Calculations on the GaN/InₓAl₁₋ₓN (x = 0.125) heterojunction grown on GaN(10−10) with HSE06 + SOC yield an electron barrier from the first layer into the second of 0.519 eV, a calculated first layer's gap of 3.222 eV and a calculated second layer's gap of 4.139 eV. Calculations on the AlₓGa₁₋ₓN (x = 0.75)/AlₓGa₁₋ₓN (x = 0.875) heterojunction grown on GaN(0001) with HSE06 + SOC yield an electron barrier from the first layer into the second of 0.207 eV, a calculated first layer's gap of 4.544 eV and a calculated second layer's gap of 4.799 eV. With a dielectric-dependent hybrid + SOC, we obtain for the β-(AlₓGa₁₋ₓ)₂O₃ (x = 0.75)/β-(AlₓGa₁₋ₓ)₂O₃ (x = 0.25) heterojunction grown on β-Al₀.₅Ga₁.₅O₃(−201) an electron barrier from the first layer into the second of -0.887 eV, a calculated first layer's gap of 6.791 eV and a calculated second layer's gap of 5.554 eV. Calculations on the PbSnO₃/KₓAg₁₋ₓNbO₃ (x = 0.5) heterojunction grown on K₀.₅Ag₀.₅NbO₃(001) with a dielectric-dependent hybrid + SOC (remark: this method failed a lab check: barrier for electrons) yield an electron barrier from the first layer into the second of -0.685 eV. Calculations on YScO3/Ba0.5Ca0.5SnO3 on GdScO3(001) with a dielectric-dependent hybrid + SOC (remark: this method failed a lab check: barrier for electrons) yield an electron barrier from the first layer into the second of -3.208 eV. With a dielectric-dependent hybrid + SOC, we obtain for the Na₀.₅Ag₀.₅Ta₀.₅Sb₀.₅O₃/KTaO₃ heterojunction grown on SrTiO₃(001) (remark: this method failed a lab check: barrier for electrons) an electron barrier from the first layer into the second of -0.789 eV. With HSE06 + SOC, we obtain for the InₓAl₁₋ₓP (x = 0.1875)/InₓAl₁₋ₓP (x = 0.9375) heterojunction grown on GaAs(110) an electron barrier from the first layer into the second of -0.050 eV, a hole barrier from the first layer into the second of -0.553 eV, a calculated first layer's gap of 2.145 eV and a calculated second layer's gap of 1.541 eV. Calculations on the Ge₁₋ₓSnₓ (x = 0.03125)/AlAs₁₋ₓSbₓ (x = 0.1875) heterojunction grown on GaAs(110) with HSE06 + SOC (remark: this method failed a lab check: barrier for electrons) yield an electron barrier from the first layer into the second of -0.076 eV. Calculations on the ZnSe₁₋ₓTeₓ (x = 0.0625)/Si₁₋ₓGeₓ (x = 0.875) heterojunction grown on GaAs(110) with HSE06 + SOC (remark: this method failed a lab check: barrier for electrons) yield an electron barrier from the first layer into the second of -0.088 eV. With HSE06 + SOC, we obtain for the In₀.₁₂₅Al₀.₁₂₅Ga₀.₇₅As₀.₄₃₇₅Sb₀.₅₆₂₅/Al₀.₃₁₂₅Ga₀.₆₈₇₅As₀.₈₁₂₅Sb₀.₁₈₇₅ heterojunction grown on InP(001) an electron barrier from the first layer into the second of -0.021 eV, a hole barrier from the first layer into the second of 0.328 eV, a calculated first layer's gap of 0.769 eV and a calculated second layer's gap of 1.075 eV. Calculations on the InₓAl₁₋ₓP (x = 0.625)/GaAs heterojunction grown on GaAs(001) with HSE06 + SOC yield an electron barrier from the first layer into the second of -0.282 eV, a hole barrier from the first layer into the second of -0.599 eV, a calculated first layer's gap of 2.185 eV and a calculated second layer's gap of 1.304 eV. Calculations on MgS/Hg0.5Zn0.5S on ZnSe(001) with HSE06 + SOC yield an electron barrier from the first layer into the second of -1.688 eV, a hole barrier from the first layer into the second of -1.270 eV, a calculated first layer's gap of 4.539 eV and a calculated second layer's gap of 1.580 eV. Calculations on the AlₓGa₁₋ₓAs (x = 0.25)/Al₀.₆₈₇₅Ga₀.₃₁₂₅As₀.₆₂₅P₀.₃₇₅ heterojunction grown on GaAs(001) with HSE06 + SOC yield an electron barrier from the first layer into the second of -0.096 eV, a hole barrier from the first layer into the second of 0.379 eV, a calculated first layer's gap of 1.623 eV and a calculated second layer's gap of 1.906 eV. Calculations on the InAs₁₋ₓSbₓ (x = 0.4375)/AlSb heterojunction grown on InAs₀.₅₆₂₅Sb₀.₄₃₇₅(001) with HSE06 + SOC (remark: a layer has next to no gap) yield an electron barrier from the first layer into the second of 1.178 eV, a hole barrier from the first layer into the second of 0.117 eV, a calculated first layer's gap of 0.028 eV and a calculated second layer's gap of 1.323 eV. With a dielectric-dependent hybrid + SOC, we obtain for β-Al1.5In0.5O3/β-AlGaO3 on β-Ga2O3(−201) an electron barrier from the first layer into the second of -0.182 eV, a calculated first layer's gap of 6.107 eV and a calculated second layer's gap of 6.054 eV. With HSE06 + SOC, we obtain for the ZnₓCd₁₋ₓS (x = 0.5)/ZnSe heterojunction grown on ZnSe(001) an electron barrier from the first layer into the second of 0.379 eV, a hole barrier from the first layer into the second of -0.625 eV, a calculated first layer's gap of 2.570 eV and a calculated second layer's gap of 2.323 eV. With HSE06 + SOC, we obtain for the AlₓGa₁₋ₓN (x = 0.75)/AlₓGa₁₋ₓN (x = 0.0625) heterojunction grown on AlN(0001) an electron barrier from the first layer into the second of -0.887 eV, a calculated first layer's gap of 5.042 eV and a calculated second layer's gap of 3.453 eV. Calculations on GaP0.875Sb0.125/GaAs0.875P0.125 on GaAs(001) with HSE06 + SOC yield an electron barrier from the first layer into the second of -0.076 eV, a hole barrier from the first layer into the second of -0.025 eV, a calculated first layer's gap of 1.502 eV and a calculated second layer's gap of 1.401 eV. Calculations on the Cd₀.₅₆₂₅Mg₀.₄₃₇₅Se₀.₇₅Te₀.₂₅/CdSe heterojunction grown on CdSe₀.₈₁₂₅Te₀.₁₈₇₅(110) with HSE06 + SOC yield an electron barrier from the first layer into the second of -0.582 eV, a hole barrier from the first layer into the second of 0.019 eV, a calculated first layer's gap of 1.869 eV and a calculated second layer's gap of 1.306 eV. Calculations on the AlSb/In₀.₃₁₂₅Al₀.₃₁₂₅Ga₀.₃₇₅Sb heterojunction grown on In₀.₃₇₅Al₀.₆₂₅Sb(001) with HSE06 + SOC yield an electron barrier from the first layer into the second of -0.334 eV, a hole barrier from the first layer into the second of -0.284 eV, a calculated first layer's gap of 1.280 eV and a calculated second layer's gap of 0.661 eV. With HSE06 + SOC, we obtain for the Si/Si₁₋ₓGeₓ (x = 0.15625) heterojunction grown on Si₀.₇₅Ge₀.₂₅(110) an electron barrier from the first layer into the second of 0.085 eV, a hole barrier from the first layer into the second of -0.085 eV, a calculated first layer's gap of 1.052 eV and a calculated second layer's gap of 1.053 eV. With HSE06 + SOC, we obtain for the Si₁₋ₓGeₓ (x = 0.75)/Ge₁₋ₓSnₓ (x = 0.0625) heterojunction grown on Si₀.₂₅Ge₀.₇₅(001) an electron barrier from the first layer into the second of -0.023 eV, a hole barrier from the first layer into the second of -0.381 eV, a calculated first layer's gap of 0.925 eV and a calculated second layer's gap of 0.521 eV. Calculations on the In₀.₉₃₇₅Al₀.₀₆₂₅As₀.₁₂₅P₀.₈₇₅/In₀.₄₃₇₅Ga₀.₅₆₂₅As₀.₇₅P₀.₂₅ heterojunction grown on InP(110) with HSE06 + SOC yield an electron barrier from the first layer into the second of -0.256 eV, a hole barrier from the first layer into the second of -0.364 eV, a calculated first layer's gap of 1.359 eV and a calculated second layer's gap of 0.739 eV. Calculations on the LaScₓIn₁₋ₓO₃ (x = 0.5)/LaScO₃ heterojunction grown on LaSc₀.₅In₀.₅O₃(001) with a dielectric-dependent hybrid + SOC (remark: this method failed a lab check: barrier for electrons) yield an electron barrier from the first layer into the second of -0.327 eV.